First-principles data

Q: What does DFT-r2SCAN give for an O atom (bonded to 2 In and 1 Ga; 2.75 Å from the defect) at interstitial H (charge +1; as a hydroxyl; nearest metals In at 2.3 Å, Ga at 2.4 Å, In at 2.5 Å, Ga at 2.6 Å and Ga at 2.9 Å) in a-InGaZnO4 (remark: not checked against measurements; a learned potential made the glass; without the cell's charged background, about 0.2 eV higher per unit of positive charge; with the core hole its sign may differ)?
A: The initial-state chemical shift of the O 1s binding energy from its mean in the defect-free film is 0.03 eV and the defect-induced initial-state shift in the O 1s binding energy of the same atom is 0.09 eV.